First-principles data

r2SCAN+rVV10 shifted to the HSE06 gap gives PdRb2CsCl5 in P4/mbm a direct absorption edge (α = 1 μm⁻¹) of 3.44 eV, a calculated absorption edge offset above E_g of 0.08 eV, a direct absorption edge (α = 10 μm⁻¹) of 3.94 eV, a linear absorption coefficient (direct transitions, 589 nm) of 0.00 per μm and a photovoltaic efficiency limit of a 0.5 μm film from direct optical transitions of 1.1 %.
r2SCAN+U shifted to the HSE06 gap predicts that t-FeLiO2 in Pna2_1 has a direct absorption edge (α = 1 μm⁻¹) of 4.73 eV, a calculated absorption edge offset above E_g of 0.09 eV, a direct absorption edge (α = 10 μm⁻¹) of 4.80 eV, a linear absorption coefficient (direct transitions, 589 nm) of 0.00 per μm and a photovoltaic efficiency limit of a 0.5 μm film from direct optical transitions of 0.0 %.
r2SCAN+rVV10 shifted to the HSE06 gap gives Tm(OH)2Cl in P21/m (remark: 4f levels left out) a direct absorption edge (α = 1 μm⁻¹) of 7.01 eV, a calculated absorption edge offset above E_g of 0.74 eV, a direct absorption edge (α = 10 μm⁻¹) of 7.36 eV, a linear absorption coefficient (direct transitions, 589 nm) of 0.00 per μm and a photovoltaic efficiency limit of a 0.5 μm film from direct optical transitions of 0.0 %.
r2SCAN+U shifted to the HSE06 gap gives GaMnF5 in Immm a direct absorption edge (α = 1 μm⁻¹) of 6.09 eV, a calculated absorption edge offset above E_g of 1.19 eV, a direct absorption edge (α = 10 μm⁻¹) of 8.21 eV, a linear absorption coefficient (direct transitions, 589 nm) of 0.00 per μm and a photovoltaic efficiency limit of a 0.5 μm film from direct optical transitions of 0.0 %.
r2SCAN shifted to the HSE06 gap predicts that ReSrO4F in C2/m has a direct absorption edge (α = 1 μm⁻¹) of 5.59 eV, a calculated absorption edge offset above E_g of 0.20 eV, a direct absorption edge (α = 10 μm⁻¹) of 5.94 eV, a linear absorption coefficient (direct transitions, 589 nm) of 0.00 per μm and a photovoltaic efficiency limit of a 0.5 μm film from direct optical transitions of 0.0 %.
r2SCAN shifted to the HSE06 gap gives KNa4CuO2S in P4/mmm a direct absorption edge (α = 1 μm⁻¹) of 3.65 eV, a calculated absorption edge offset above E_g of 0.55 eV, a direct absorption edge (α = 10 μm⁻¹) of 4.52 eV, a linear absorption coefficient (direct transitions, 589 nm) of 0.00 per μm and a photovoltaic efficiency limit of a 0.5 μm film from direct optical transitions of 1.2 %.
r2SCAN+rVV10 shifted to the HSE06 gap predicts that InTl2NaCl6 in I4/m has a direct absorption edge (α = 1 μm⁻¹) of 4.96 eV, a calculated absorption edge offset above E_g of 0.47 eV, a direct absorption edge (α = 10 μm⁻¹) of 5.53 eV, a linear absorption coefficient (direct transitions, 589 nm) of 0.00 per μm and a photovoltaic efficiency limit of a 0.5 μm film from direct optical transitions of 0.0 %.
r2SCAN shifted to the HSE06 gap gives HgPdTeO6 in P-31c a direct absorption edge (α = 1 μm⁻¹) of 2.95 eV, a calculated absorption edge offset above E_g of 0.10 eV, a direct absorption edge (α = 10 μm⁻¹) of 3.12 eV, a linear absorption coefficient (direct transitions, 589 nm) of 0.00 per μm and a photovoltaic efficiency limit of a 0.5 μm film from direct optical transitions of 5.0 %.
r2SCAN+rVV10 shifted to the HSE06 gap gives PuAgTlCl5 in C2/c a direct absorption edge (α = 1 μm⁻¹) of 3.55 eV, a calculated absorption edge offset above E_g of 0.06 eV, a direct absorption edge (α = 10 μm⁻¹) of 5.98 eV, a linear absorption coefficient (direct transitions, 589 nm) of 0.00 per μm and a photovoltaic efficiency limit of a 0.5 μm film from direct optical transitions of 0.7 %.
r2SCAN+rVV10 shifted to the HSE06 gap gives C10H4F4O2 in P-1 a direct absorption edge (α = 1 μm⁻¹) of 5.36 eV, a calculated absorption edge offset above E_g of 0.25 eV, a direct absorption edge (α = 10 μm⁻¹) of 5.64 eV, a linear absorption coefficient (direct transitions, 589 nm) of 0.00 per μm and a photovoltaic efficiency limit of a 0.5 μm film from direct optical transitions of 0.0 %.
r2SCAN shifted to the HSE06 gap predicts that Ti3AlCa4Si4O19F in P-1 has a direct absorption edge (α = 1 μm⁻¹) of 4.85 eV, a calculated absorption edge offset above E_g of 0.08 eV, a direct absorption edge (α = 10 μm⁻¹) of 5.03 eV, a linear absorption coefficient (direct transitions, 589 nm) of 0.00 per μm and a photovoltaic efficiency limit of a 0.5 μm film from direct optical transitions of 0.0 %.
r2SCAN+U shifted to the HSE06 gap predicts that FeCoNa2F8 in Cmmm has a direct absorption edge (α = 1 μm⁻¹) of 4.71 eV, a calculated absorption edge offset above E_g of 1.09 eV, a direct absorption edge (α = 10 μm⁻¹) of 5.02 eV, a linear absorption coefficient (direct transitions, 589 nm) of 0.00 per μm and a photovoltaic efficiency limit of a 0.5 μm film from direct optical transitions of 0.1 %.
r2SCAN shifted to the HSE06 gap gives Mg3Cs4H10 in Cmce a direct absorption edge (α = 1 μm⁻¹) of 4.56 eV, a calculated absorption edge offset above E_g of 0.29 eV, a direct absorption edge (α = 10 μm⁻¹) of 5.04 eV, a linear absorption coefficient (direct transitions, 589 nm) of 0.00 per μm and a photovoltaic efficiency limit of a 0.5 μm film from direct optical transitions of 0.0 %.
r2SCAN+rVV10 shifted to the HSE06 gap predicts that C9H9ClN2O2 in P-1 has a direct absorption edge (α = 1 μm⁻¹) of 3.47 eV, a calculated absorption edge offset above E_g of 0.09 eV, a direct absorption edge (α = 10 μm⁻¹) of 3.47 eV, a linear absorption coefficient (direct transitions, 589 nm) of 0.00 per μm and a photovoltaic efficiency limit of a 0.5 μm film from direct optical transitions of 1.4 %.
r2SCAN+U shifted to the HSE06 gap gives Ba2MnNbO6 in Pnma a direct absorption edge (α = 1 μm⁻¹) of 3.03 eV, a calculated absorption edge offset above E_g of 0.29 eV, a direct absorption edge (α = 10 μm⁻¹) of 3.16 eV, a linear absorption coefficient (direct transitions, 589 nm) of 0.00 per μm and a photovoltaic efficiency limit of a 0.5 μm film from direct optical transitions of 3.8 %.
r2SCAN shifted to the HSE06 gap predicts that YBiO2Se in P21/m has a direct absorption edge (α = 1 μm⁻¹) of 3.41 eV, a calculated absorption edge offset above E_g of 0.54 eV, a direct absorption edge (α = 10 μm⁻¹) of 3.63 eV, a linear absorption coefficient (direct transitions, 589 nm) of 0.00 per μm and a photovoltaic efficiency limit of a 0.5 μm film from direct optical transitions of 1.5 %.
r2SCAN+U+rVV10 shifted to the HSE06 gap predicts that Mn5CdBr12 in C2/m has a direct absorption edge (α = 1 μm⁻¹) of 4.67 eV, a calculated absorption edge offset above E_g of 0.53 eV, a direct absorption edge (α = 10 μm⁻¹) of 5.45 eV, a linear absorption coefficient (direct transitions, 589 nm) of 0.00 per μm and a photovoltaic efficiency limit of a 0.5 μm film from direct optical transitions of 0.0 %.
r2SCAN shifted to the HSE06 gap gives CsAlSe2O8 in C2/m a direct absorption edge (α = 1 μm⁻¹) of 6.15 eV, a calculated absorption edge offset above E_g of 0.54 eV, a direct absorption edge (α = 10 μm⁻¹) of 6.98 eV, a linear absorption coefficient (direct transitions, 589 nm) of 0.00 per μm and a photovoltaic efficiency limit of a 0.5 μm film from direct optical transitions of 0.0 %.
r2SCAN+rVV10 shifted to the HSE06 gap gives Zn2BrCl3 in Pmm2 a direct absorption edge (α = 1 μm⁻¹) of 4.96 eV, a calculated absorption edge offset above E_g of 0.56 eV, a direct absorption edge (α = 10 μm⁻¹) of 5.96 eV, a linear absorption coefficient (direct transitions, 589 nm) of 0.00 per μm and a photovoltaic efficiency limit of a 0.5 μm film from direct optical transitions of 0.0 %.
r2SCAN shifted to the HSE06 gap predicts that Li2B2S7 in C2/c has a direct absorption edge (α = 1 μm⁻¹) of 3.45 eV, a calculated absorption edge offset above E_g of 0.22 eV, a direct absorption edge (α = 10 μm⁻¹) of 3.93 eV, a linear absorption coefficient (direct transitions, 589 nm) of 0.00 per μm and a photovoltaic efficiency limit of a 0.5 μm film from direct optical transitions of 1.4 %.
r2SCAN shifted to the HSE06 gap gives rhombohedral PbCsF3 a direct absorption edge (α = 1 μm⁻¹) of 4.78 eV, a calculated absorption edge offset above E_g of 0.02 eV, a direct absorption edge (α = 10 μm⁻¹) of 5.23 eV, a linear absorption coefficient (direct transitions, 589 nm) of 0.00 per μm and a photovoltaic efficiency limit of a 0.5 μm film from direct optical transitions of 0.0 %.
r2SCAN shifted to the HSE06 gap predicts that Cd2SrRb3F9 in P-3m1 has a direct absorption edge (α = 1 μm⁻¹) of 6.96 eV, a calculated absorption edge offset above E_g of 0.79 eV, a direct absorption edge (α = 10 μm⁻¹) of 7.72 eV, a linear absorption coefficient (direct transitions, 589 nm) of 0.00 per μm and a photovoltaic efficiency limit of a 0.5 μm film from direct optical transitions of 0.0 %.
r2SCAN shifted to the HSE06 gap predicts that Al2CaSiO6 in P2/c has a direct absorption edge (α = 1 μm⁻¹) of 6.90 eV, a calculated absorption edge offset above E_g of 0.30 eV, a direct absorption edge (α = 10 μm⁻¹) of 7.86 eV, a linear absorption coefficient (direct transitions, 589 nm) of 0.00 per μm and a photovoltaic efficiency limit of a 0.5 μm film from direct optical transitions of 0.0 %.
r2SCAN shifted to the HSE06 gap predicts that NaTlSnF6 in P312 has a direct absorption edge (α = 1 μm⁻¹) of 5.71 eV, a calculated absorption edge offset above E_g of 0.20 eV, a direct absorption edge (α = 10 μm⁻¹) of 6.04 eV, a linear absorption coefficient (direct transitions, 589 nm) of 0.00 per μm and a photovoltaic efficiency limit of a 0.5 μm film from direct optical transitions of 0.0 %.
r2SCAN+rVV10 shifted to the HSE06 gap predicts that BiSbF8 in P2_1/m has a direct absorption edge (α = 1 μm⁻¹) of 5.62 eV, a calculated absorption edge offset above E_g of 0.43 eV, a direct absorption edge (α = 10 μm⁻¹) of 6.19 eV, a linear absorption coefficient (direct transitions, 589 nm) of 0.00 per μm and a photovoltaic efficiency limit of a 0.5 μm film from direct optical transitions of 0.0 %.
r2SCAN shifted to the HSE06 gap predicts that MnP2S6 in C2/c has a direct absorption edge (α = 1 μm⁻¹) of 3.18 eV, a calculated absorption edge offset above E_g of 0.16 eV, a direct absorption edge (α = 10 μm⁻¹) of 3.36 eV, a linear absorption coefficient (direct transitions, 589 nm) of 0.00 per μm and a photovoltaic efficiency limit of a 0.5 μm film from direct optical transitions of 3.0 %.
r2SCAN+U shifted to the HSE06 gap predicts that NaBaFe2F9 in P21/c has a direct absorption edge (α = 1 μm⁻¹) of 5.29 eV, a calculated absorption edge offset above E_g of 0.01 eV, a direct absorption edge (α = 10 μm⁻¹) of 5.47 eV, a linear absorption coefficient (direct transitions, 589 nm) of 0.00 per μm and a photovoltaic efficiency limit of a 0.5 μm film from direct optical transitions of 0.0 %.
r2SCAN shifted to the HSE06 gap gives Y2Ce4O11 in P-4m2 a direct absorption edge (α = 1 μm⁻¹) of 3.62 eV, a calculated absorption edge offset above E_g of 0.13 eV, a direct absorption edge (α = 10 μm⁻¹) of 3.78 eV, a linear absorption coefficient (direct transitions, 589 nm) of 0.00 per μm and a photovoltaic efficiency limit of a 0.5 μm film from direct optical transitions of 0.8 %.
r2SCAN+U shifted to the HSE06 gap gives URb2Br2Cl4 in C2/m a direct absorption edge (α = 1 μm⁻¹) of 4.46 eV, a calculated absorption edge offset above E_g of 1.29 eV, a direct absorption edge (α = 10 μm⁻¹) of 5.42 eV, a linear absorption coefficient (direct transitions, 589 nm) of 0.00 per μm and a photovoltaic efficiency limit of a 0.5 μm film from direct optical transitions of 0.5 %.
r2SCAN shifted to the HSE06 gap gives Ga2MnSe2S2 in P1 a direct absorption edge (α = 1 μm⁻¹) of 3.08 eV, a calculated absorption edge offset above E_g of 0.08 eV, a direct absorption edge (α = 10 μm⁻¹) of 3.51 eV, a linear absorption coefficient (direct transitions, 589 nm) of 0.00 per μm and a photovoltaic efficiency limit of a 0.5 μm film from direct optical transitions of 3.7 %.
r2SCAN+rVV10 shifted to the HSE06 gap predicts that AcSrLiS3 in P2_1/m has a direct absorption edge (α = 1 μm⁻¹) of 3.52 eV, a calculated absorption edge offset above E_g of 0.77 eV, a direct absorption edge (α = 10 μm⁻¹) of 4.18 eV, a linear absorption coefficient (direct transitions, 589 nm) of 0.00 per μm and a photovoltaic efficiency limit of a 0.5 μm film from direct optical transitions of 1.8 %.
r2SCAN shifted to the HSE06 gap gives TlBe2PuF8 in R-3 a direct absorption edge (α = 1 μm⁻¹) of 6.53 eV, a calculated absorption edge offset above E_g of 2.74 eV, a direct absorption edge (α = 10 μm⁻¹) of 6.93 eV, a linear absorption coefficient (direct transitions, 589 nm) of 0.00 per μm and a photovoltaic efficiency limit of a 0.5 μm film from direct optical transitions of 0.0 %.